gallium-doped Hf₀.₅Zr₀.₅O₂, monoclinic P21/c polymorph, 12.5% cation-site substitution, 3.12% of O sites vacant as compensation, lattice-matched to the polar phase's (001) plane under +2% biaxial strain, own minimum-energy orientation, cation disorder from a single Hf₁₄Zr₁₄Ga₄O₆₂ SQS / r2SCAN+rVV10 / Bader charge of Ga (average): 2.01 e / Bader charge of Hf (average): 2.72 e / Bader charge of Zr (average): 2.67 e / Bader charge of O (average): -1.35 e
wurtzite-type GaN with magnesium substituted on 8.33% and titanium on 8.33% of the cation sites, (0001) film, in-plane biaxial strain 0%, a single quasi-random Ga₄₀Mg₄Ti₄N₄₈ configuration / r2SCAN+rVV10 / Bader charge of Ga (average): 1.66 e / Bader charge of Mg (average): 1.70 e / Bader charge of Ti (average): 2.04 e / Bader charge of N (average): -1.70 e